Computed values

monoclinic K2CuF2Br2 [#12] / r2SCAN+rVV10 / heat of formation: -2.05 eV per atom
tetragonal FeSnSi [#139] / DFT-r2SCAN / heat of formation: 0.10 eV per atom